Calculated properties

rev-vdW-DF2 run on NH3 adsorbed on the Rh(211) surface finished: ΔZPE_ads = 0.1 eV, net QTAIM charge on the adsorbate = 0.18 e, ΔΦ_ads at an area of 1.07 nm² per adsorbate = -0.87 eV, highest-frequency harmonic mode of the adsorbate = 3454 cm-1
rev-vdW-DF2 run on SiH3OC(CF3)(CHC(CF3)(O)) adsorbed on Cu(111) finished: ΔZPE_ads = -0.07 eV, net QTAIM charge on the adsorbate = -1.02 e, ΔΦ_ads at an area of 1.41 nm² per adsorbate = -0.02 eV, highest-frequency harmonic mode of the adsorbate = 3086 cm-1
rev-vdW-DF2 run on Al(CH3)Br2 on the γ-TiAl(110) surface terminated by Al (remark: some starts fell apart, so it may be short-lived) finished: ΔZPE_ads = 0 eV, net QTAIM charge on the adsorbate = -1.05 e, ΔΦ_ads at an area of 1.37 nm² per adsorbate = 0.44 eV, highest-frequency harmonic mode of the adsorbate = 3008 cm-1
rev-vdW-DF2 run on cyclo[CH2CH2CH2CH2CH2CH2CH2CH2] adsorbed on Ir(111) finished: ΔZPE_ads = -0.08 eV, net QTAIM charge on the adsorbate = 0.08 e, ΔΦ_ads at an area of 1.03 nm² per adsorbate = -0.90 eV, highest-frequency harmonic mode of the adsorbate = 2974 cm-1
rev-vdW-DF2 run on atomic I adsorbed on Mo/Si-terminated tetragonal MoSi2(110) finished: ΔZPE_ads = 0.01 eV, net QTAIM charge on the adsorbate = -0.43 e, ΔΦ_ads at an area of 1.25 nm² per adsorbate = 0.43 eV, highest-frequency harmonic mode of the adsorbate = 121 cm-1
rev-vdW-DF2 run on MoI3 adsorbed on the Mo(110) surface (remark: a bond is so stretched that an adsorbate may be little more than its pieces; some starts fell apart, so it may be short-lived) finished: ΔZPE_ads = 0.02 eV, net QTAIM charge on the adsorbate = -1.03 e, ΔΦ_ads at an area of 1.12 nm² per adsorbate = -0.76 eV, highest-frequency harmonic mode of the adsorbate = 201 cm-1
rev-vdW-DF2 run on CH3 adsorbed on Si/Ti-terminated Ti5Si3(0001) (remark: the program warned about an electronic state) finished: ΔZPE_ads = 0.13 eV, net QTAIM charge on the adsorbate = -0.67 e, ΔΦ_ads at an area of 1.44 nm² per adsorbate = -0.17 eV, highest-frequency harmonic mode of the adsorbate = 2712 cm-1
rev-vdW-DF2 run on HCHO on the Ni/Si-terminated NiSi(010) surface (b < a < c setting) finished: ΔZPE_ads = 0.11 eV, net QTAIM charge on the adsorbate = -1.40 e, ΔΦ_ads at an area of 1.16 nm² per adsorbate = -0.08 eV, highest-frequency harmonic mode of the adsorbate = 2972 cm-1
rev-vdW-DF2 run on CO2 on the Al-terminated (110) surface of Al3Ta finished: ΔZPE_ads = 0 eV, net QTAIM charge on the adsorbate = -1.72 e, ΔΦ_ads at an area of 1.4 nm² per adsorbate = 0.38 eV, highest-frequency harmonic mode of the adsorbate = 1231 cm-1
rev-vdW-DF2 run on SiCl2 adsorbed on the Ru(0001) surface finished: ΔZPE_ads = 0.04 eV, net QTAIM charge on the adsorbate = 0.09 e, ΔΦ_ads at an area of 1.02 nm² per adsorbate = 0.12 eV, highest-frequency harmonic mode of the adsorbate = 549 cm-1
rev-vdW-DF2 run on C2H4 adsorbed on the Pt(111) surface finished: ΔZPE_ads = 0.07 eV, net QTAIM charge on the adsorbate = 0.06 e, ΔΦ_ads at an area of 1.29 nm² per adsorbate = -0.46 eV, highest-frequency harmonic mode of the adsorbate = 3050 cm-1
rev-vdW-DF2 run on H2 adsorbed on the Al-terminated θ-CuAl2(001) surface finished: ΔZPE_ads = 0.03 eV, net QTAIM charge on the adsorbate = -0.02 e, ΔΦ_ads at an area of 1.46 nm² per adsorbate = -0.02 eV, highest-frequency harmonic mode of the adsorbate = 4263 cm-1
rev-vdW-DF2 run on EtCpH adsorbed on Al/Ni-terminated NiAl(110), EtCpH: 1-ethylcyclopentadiene finished: ΔZPE_ads = 0.01 eV, net QTAIM charge on the adsorbate = -0.24 e, ΔΦ_ads at an area of 0.94 nm² per adsorbate = -0.98 eV, highest-frequency harmonic mode of the adsorbate = 3101 cm-1
rev-vdW-DF2 run on SiH3CH3 adsorbed on the W(110) surface finished: ΔZPE_ads = -0.04 eV, net QTAIM charge on the adsorbate = -0.62 e, ΔΦ_ads at an area of 1.14 nm² per adsorbate = -0.47 eV, highest-frequency harmonic mode of the adsorbate = 3037 cm-1
rev-vdW-DF2 run on HCHO adsorbed on Ru/Si-terminated CsCl-type RuSi(110) finished: ΔZPE_ads = 0.09 eV, net QTAIM charge on the adsorbate = -0.97 e, ΔΦ_ads at an area of 0.97 nm² per adsorbate = 0.10 eV, highest-frequency harmonic mode of the adsorbate = 3011 cm-1
rev-vdW-DF2 run on ring fragment cyclo[CH2CH2CH2CH2CH2CH2] adsorbed on the Al-terminated Al3Ti(110) facet finished: ΔZPE_ads = 0 eV, net QTAIM charge on the adsorbate = -0.09 e, ΔΦ_ads at an area of 1.4 nm² per adsorbate = -0.12 eV, highest-frequency harmonic mode of the adsorbate = 2956 cm-1
rev-vdW-DF2 run on SiCl4 on the Si-terminated (10-12) surface of NbSi2 finished: ΔZPE_ads = 0.02 eV, net QTAIM charge on the adsorbate = -0.05 e, ΔΦ_ads at an area of 1.53 nm² per adsorbate = -0.09 eV, highest-frequency harmonic mode of the adsorbate = 594 cm-1
rev-vdW-DF2 run on cyclo[CH(SiI3)CHCHCHCH] adsorbate on PtSi(011) with Si termination (axes b < a < c) finished: ΔZPE_ads = 0.04 eV, net QTAIM charge on the adsorbate = -1.08 e, ΔΦ_ads at an area of 1.58 nm² per adsorbate = -0.22 eV, highest-frequency harmonic mode of the adsorbate = 3113 cm-1
rev-vdW-DF2 run on CoH(PF3)4 adsorbed on Co(0001) finished: ΔZPE_ads = 0 eV, net QTAIM charge on the adsorbate = -0.16 e, ΔΦ_ads at an area of 1.33 nm² per adsorbate = -0.16 eV, highest-frequency harmonic mode of the adsorbate = 1840 cm-1
rev-vdW-DF2 run on CH2CHCHO adsorbed on the Ni(111) surface finished: ΔZPE_ads = 0.03 eV, net QTAIM charge on the adsorbate = -0.57 e, ΔΦ_ads at an area of 0.85 nm² per adsorbate = -0.67 eV, highest-frequency harmonic mode of the adsorbate = 3059 cm-1
rev-vdW-DF2 run on tmeda adsorbed on Ni-terminated δ-Ni2Si(100) (axes b < a < c), tmeda: tetramethylethylenediamine finished: ΔZPE_ads = 0.11 eV, net QTAIM charge on the adsorbate = 0.13 e, ΔΦ_ads at an area of 1.05 nm² per adsorbate = -1.67 eV, highest-frequency harmonic mode of the adsorbate = 3050 cm-1
rev-vdW-DF2 run on CH3CH(CH3)OH adsorbed on C54-TiSi2(111) with Si termination finished: ΔZPE_ads = 0.03 eV, net QTAIM charge on the adsorbate = -0.05 e, ΔΦ_ads at an area of 1.36 nm² per adsorbate = -0.60 eV, highest-frequency harmonic mode of the adsorbate = 3389 cm-1
rev-vdW-DF2 run on C2H2 on Al/Ir-terminated IrAl(110) finished: ΔZPE_ads = 0.1 eV, net QTAIM charge on the adsorbate = -1.01 e, ΔΦ_ads at an area of 1.02 nm² per adsorbate = -0.45 eV, highest-frequency harmonic mode of the adsorbate = 3013 cm-1
rev-vdW-DF2 run on cyclo[C(CH2CH3)(SiI3)CHCHCHCH] adsorbate on IrSi(011) with Si termination (axes b < a < c) finished: ΔZPE_ads = -0.01 eV, net QTAIM charge on the adsorbate = -1.13 e, ΔΦ_ads at an area of 1.57 nm² per adsorbate = -0.11 eV, highest-frequency harmonic mode of the adsorbate = 3057 cm-1